Computed values

formula & case & functional & remark & activation energy from the adsorbed state [eV] & E_TS relative to the separated reactants [eV] & barrier height for the reverse reaction [eV] \\
\hline
silanol-terminated alpha-cristobalite SiO2 (101) surface, 4.9 OH nm⁻², all single silanols & etch step (*NH)(*O)2SiF + HF(g) → (*O)2SiF2···*NH2 (HF adding across the Si-N back bond; NH in place of one of the site's O neighbours), surface area of 1.63 nm² per cell & RPBE//r2SCAN+rVV10 & r2SCAN+rVV10 missed its lab check on barriers & 1.07 & 0.81 & 0.68 \\